HISS gives V_Si near the nitrided SiO2/4H-SiC interface on the polar faces (3.2 Å into the 4H-SiC from interface 1, the Si face, (0001), of 4H-SiC against nitrided SiO2, at a site bonded to 4 C) (remark: one site in one model; one charge is only metastable; the same calculation in HSE06 missed its lab check) a (-3/-4) charge transition level above the VBM of 4H-SiC of 3.72 eV.